We ran r2SCAN-D4//ωB97X-D3(BJ) on gaseous AlMe2(OMe) (name: methoxodimethylaluminium) (remark: not checked against measurements) and found that its vertical ionisation energy (VIE) is 9.21 eV and its IE_ad is 8.74 eV.